Q: What does r²SCAN give for hexagonal SrRh₆SiAs₃ (#187)?
A: The bare conduction-electron plasma energy E_p is 3.44 eV, the lowest principal unscreened plasma frequency is 3.23 eV, the lowest plasmon frequency is 18.61 eV, the percentage of solar radiation absorbed by an opaque slab is 46 %, the fraction of daylight transmitted by a 10-nm-thick film is 22 % and the spectral extent of optical hyperbolicity is 0.00 eV.

Task: estimate the r²SCAN result for tetragonal ZrPt₇ (#139).
Answer: bare conduction-electron plasma energy E_p 4.18 eV, lowest principal unscreened plasma frequency 2.94 eV, −Re(ε)/Im(ε) at a wavelength of 633 nm 0.40, percentage of solar radiation absorbed by an opaque slab 32 %, fraction of daylight transmitted by a 10-nm-thick film 18 % and spectral extent of optical hyperbolicity 0.00 eV

Task: estimate the r²SCAN result for cubic Ba₄YCu₃O₉ (#223).
Answer: bare conduction-electron plasma energy E_p 2.78 eV, lowest plasmon frequency 1.27 eV, optical transparency window width ΔE above the plasmon 0.07 eV, percentage of solar radiation absorbed by an opaque slab 75 %, fraction of daylight transmitted by a 10-nm-thick film 90 % and ⟨ε_2^inter⟩ (800–2500 nm) 0.62

Q: What does r²SCAN give for Hf2MnAu (P4/mmm)?
A: The bare conduction-electron plasma energy E_p is 4.03 eV, the lowest principal unscreened plasma frequency is 1.75 eV, the lowest plasmon frequency is 14.23 eV, the −Re(ε)/Im(ε) at a wavelength of 633 nm is 0.31, the percentage of solar radiation absorbed by an opaque slab is 41 % and the fraction of daylight transmitted by a 10-nm-thick film is 37 %.

Task: estimate the r²SCAN result for orthorhombic La₃Ni₃Ir (#63).
Answer: bare conduction-electron plasma energy E_p 2.40 eV, lowest principal unscreened plasma frequency 2.11 eV, lowest plasmon frequency 10.75 eV, percentage of solar radiation absorbed by an opaque slab 42 %, fraction of daylight transmitted by a 10-nm-thick film 19 % and spectral extent of optical hyperbolicity 0.00 eV

Task: estimate the r²SCAN result for tetragonal BaCaLa₂Rh (#123).
Answer: bare conduction-electron plasma energy E_p 2.53 eV, lowest principal unscreened plasma frequency 2.24 eV, lowest plasmon frequency 9.53 eV, −Re(ε)/Im(ε) at a wavelength of 633 nm 0.10, percentage of solar radiation absorbed by an opaque slab 45 % and fraction of daylight transmitted by a 10-nm-thick film 32 %

Task: estimate the r²SCAN result for orthorhombic MgZr₃N (#47).
Answer: bare conduction-electron plasma energy E_p 3.34 eV, lowest principal unscreened plasma frequency 2.41 eV, lowest plasmon frequency 13.76 eV, −Re(ε)/Im(ε) at a wavelength of 633 nm 0.11, percentage of solar radiation absorbed by an opaque slab 44 % and fraction of daylight transmitted by a 10-nm-thick film 24 %

Q: What does r²SCAN give for tetragonal Ag₂ZrSn (#123)?
A: The bare conduction-electron plasma energy E_p is 3.96 eV, the lowest principal unscreened plasma frequency is 2.74 eV, the lowest plasmon frequency is 12.84 eV, the percentage of solar radiation absorbed by an opaque slab is 49 %, the fraction of daylight transmitted by a 10-nm-thick film is 29 % and the spectral extent of optical hyperbolicity is 0.00 eV.

Q: What does r²SCAN give for hexagonal FeCoSi (#189)?
A: The bare conduction-electron plasma energy E_p is 2.47 eV, the lowest plasmon frequency is 20.82 eV, the percentage of solar radiation absorbed by an opaque slab is 43 %, the fraction of daylight transmitted by a 10-nm-thick film is 23 %, the spectral extent of optical hyperbolicity is 0.00 eV and the ⟨ε_2^inter⟩ (800–2500 nm) is 39.

Task: estimate the r²SCAN result for tetragonal RuPtAl₂ (#123).
Answer: bare conduction-electron plasma energy E_p 4.98 eV, lowest principal unscreened plasma frequency 4.85 eV, percentage of solar radiation absorbed by an opaque slab 49 %, fraction of daylight transmitted by a 10-nm-thick film 27 % and ⟨ε_2^inter⟩ (800–2500 nm) 15

Q: What does r²SCAN give for tetragonal La₂Rh₅Ga₂Sn (#127)?
A: The bare conduction-electron plasma energy E_p is 3.21 eV, the lowest principal unscreened plasma frequency is 2.33 eV, the lowest plasmon frequency is 12.17 eV, the percentage of solar radiation absorbed by an opaque slab is 47 %, the fraction of daylight transmitted by a 10-nm-thick film is 26 % and the spectral extent of optical hyperbolicity is 0.00 eV.

Task: estimate the r²SCAN result for Hf4InN (P2/m).
Answer: bare conduction-electron plasma energy E_p 2.24 eV, lowest principal unscreened plasma frequency 1.77 eV, lowest plasmon frequency 16.43 eV, percentage of solar radiation absorbed by an opaque slab 45 %, fraction of daylight transmitted by a 10-nm-thick film 25 % and spectral extent of optical hyperbolicity 0.00 eV

Task: estimate the r²SCAN result for tetragonal Sr₂InGa (#123).
Answer: bare conduction-electron plasma energy E_p 1.90 eV, lowest plasmon frequency 10.25 eV, −Re(ε)/Im(ε) at a wavelength of 633 nm 0.69, percentage of solar radiation absorbed by an opaque slab 33 %, fraction of daylight transmitted by a 10-nm-thick film 35 % and spectral extent of optical hyperbolicity 0.00 eV

Task: estimate the r²SCAN result for Ta3Nb4In (P4/mmm).
Answer: bare conduction-electron plasma energy E_p 4.82 eV, lowest principal unscreened plasma frequency 4.70 eV, lowest plasmon frequency 20.40 eV, −Re(ε)/Im(ε) at a wavelength of 633 nm 0.23, percentage of solar radiation absorbed by an opaque slab 37 % and fraction of daylight transmitted by a 10-nm-thick film 23 %

Q: What does r²SCAN give for monoclinic Ni₂RhZn₂ (#12)?
A: The bare conduction-electron plasma energy E_p is 4.45 eV, the lowest principal unscreened plasma frequency is 3.53 eV, the −Re(ε)/Im(ε) at a wavelength of 633 nm is 0.39, the percentage of solar radiation absorbed by an opaque slab is 35 %, the fraction of daylight transmitted by a 10-nm-thick film is 22 % and the spectral extent of optical hyperbolicity is 0.00 eV.

Task: estimate the r²SCAN result for tetragonal Zr₃Au₄ (#139).
Answer: bare conduction-electron plasma energy E_p 3.46 eV, lowest principal unscreened plasma frequency 1.81 eV, lowest plasmon frequency 12.63 eV, percentage of solar radiation absorbed by an opaque slab 48 %, fraction of daylight transmitted by a 10-nm-thick film 19 % and spectral extent of optical hyperbolicity 0.00 eV